Q: What does PBEsol on HSE06 geometries give for lithium at the gallium position (Li_Ga) in wurtzite GaN (charge 0, spin 1, about Cs symmetry, nucleus: Ga with 4 N at 1.92 to 1.96 Å, 1.96 Å from the atom with the most spin, mean of 3 alike) (remark: the isotropic part lacks core polarization)?
A: The isotropic ⁶⁹Ga hyperfine coupling a is -33.9 MHz and the axial ⁶⁹Ga hyperfine coupling b (A∥ = a + 2b) is 0.99 MHz.

Q: What does HSE06 hybrid DFT give for P on O's site in beta-Ga2O3 (C2/m) (charge 0, spin 1/2, on the O site with 3 Ga at a mean 1.91 Å, about Cs symmetry, nucleus: Ga with 5 O at 1.95 to 2.18 Å and 1 P at 2.27 Å, 2.27 Å from the atom with the most spin, mean of 2 alike) (remark: this charge is never the stable one; the isotropic part lacks core polarization)?
A: The isotropic ⁶⁹Ga hyperfine coupling a is 29.8 MHz and the axial ⁶⁹Ga hyperfine coupling b (A∥ = a + 2b) is 5.68 MHz.

Q: What does DD-PBE0 on HSE06 geometries give for the aluminum-oxygen pair (Al_Ga–O_i) in InGaZnO4 (#10) (Ga and Zn ordered in rows, charge +1, spin 1/2, about Cs symmetry, nucleus: Ga with 5 O at 1.89 to 2.06 Å, 4.28 Å from the atom with the most spin) (remark: the isotropic part lacks core polarization)?
A: The isotropic ⁶⁹Ga hyperfine coupling a is -1.29 MHz and the axial ⁶⁹Ga hyperfine coupling b (A∥ = a + 2b) is 0.15 MHz.

Q: What does r²SCAN on HSE06 geometries give for a vacancy of Ga in zinc-blende GaP (F-43m) (charge 0, spin 3/2, about Td symmetry, nucleus: Ga with 4 P at 2.36 to 2.37 Å, 5.98 Å from the atom with the most spin, mean of 12 alike) (remark: the isotropic part lacks core polarization; in a test radical the isotropic part was over 25% off the all-electron value)?
A: The isotropic ⁶⁹Ga hyperfine coupling a is 1.98 MHz and the axial ⁶⁹Ga hyperfine coupling b (A∥ = a + 2b) is 0.70 MHz.